First-principles data

LuRu3B2 (#191)
functional: PBEsol
net spin moment: 0.0 Bohr magnetons per atom

Ti2C (#227)
functional: r2SCAN
net spin moment: 0.0 Bohr magnetons per atom

Cs2Cd3Te4 (#72)
functional: PBEsol
net spin moment: 0.0 Bohr magnetons per atom

Y7HfSi8O28 (#1)
functional: r2SCAN
remark: the magnetic order is undecided
net spin moment: 0.0 Bohr magnetons per atom

ThZn12 (#139)
functional: r2SCAN
net spin moment: 0.0 Bohr magnetons per atom

CdInSbTe (#31)
functional: r2SCAN+rVV10
net spin moment: 0.0 Bohr magnetons per atom

BiCuP2Se6 (#148)
functional: r2SCAN+rVV10
net spin moment: 0.0 Bohr magnetons per atom

CaAl2O4 (P21/c)
functional: HSEsol
net spin moment: 0.0 Bohr magnetons per atom

Li4Fe3Cr3Nb2O16 (#8)
functional: r2SCAN+U
remark: the magnetic order is undecided
net spin moment: 0.3 Bohr magnetons per atom

LiZnGe (P-6m2)
functional: r2SCAN+rVV10
net spin moment: 0.0 Bohr magnetons per atom

Ba8Sr7Bi8PtIn8O48 (#1)
functional: B3LYP
net spin moment: 0.0 Bohr magnetons per atom

Li4CaMg8 (#139)
functional: r2SCAN+rVV10
net spin moment: 0.0 Bohr magnetons per atom

YAu2Si2 (#139)
functional: LDA
net spin moment: 0.0 Bohr magnetons per atom

GaZr7N8 (#225)
functional: r2SCAN
net spin moment: 0.0 Bohr magnetons per atom

La2HgO4 (#12)
functional: HSE06
net spin moment: 0.0 Bohr magnetons per atom

ScGa3O6 (#146)
functional: r2SCAN+U
net spin moment: 0.0 Bohr magnetons per atom

Fe4Al3 (#166)
functional: r2SCAN
net spin moment: 1.3 Bohr magnetons per atom

AgSn2Sb3 (#9)
functional: r2SCAN+rVV10
net spin moment: 0.0 Bohr magnetons per atom

GeAsTe3 (#11)
functional: HSE06+D3
net spin moment: 0.0 Bohr magnetons per atom

Ni2GeO4 (#227)
functional: r2SCAN
net spin moment: 0.0 Bohr magnetons per atom

Heusler Co2NbAl
functional: r2SCAN+rVV10
net spin moment: 0.5 Bohr magnetons per atom
experiment: saturation moment per atom 0.338 μB (at 4.2 or 5 K)

Ba3In4Bi4 (#12)
functional: r2SCANh
net spin moment: 0.0 Bohr magnetons per atom

SrAg9Ga2 (#141)
functional: r2SCAN
net spin moment: 0.0 Bohr magnetons per atom

Sr16Mn7RuMo8O48 (#2)
functional: r2SCAN+U
net spin moment: 0.1 Bohr magnetons per atom

HoTcAl (Imma)
functional: PBEsol
remark: 4f moments left out
net spin moment: 0.0 Bohr magnetons per atom

La3Zn2 (#139)
functional: r2SCAN
remark: the magnetic order is undecided
net spin moment: 0.1 Bohr magnetons per atom

La6Co2Ag (#71)
functional: r2SCAN
net spin moment: 0.0 Bohr magnetons per atom

NbNiOs (P63/mmc)
functional: r2SCAN+rVV10
net spin moment: 0.0 Bohr magnetons per atom

CoSi15(CN2)8N16 (P1)
functional: r2SCAN
net spin moment: 0.0 Bohr magnetons per atom

ordered GeTe0.875S0.125 (#160)
functional: r2SCAN+rVV10
net spin moment: 0.0 Bohr magnetons per atom

Na3AgSn2O6 (C2/m)
functional: HSE06
net spin moment: 0.0 Bohr magnetons per atom

ordered Mg0.75Zn0.25Te (#215)
functional: HSEsol
net spin moment: 0.0 Bohr magnetons per atom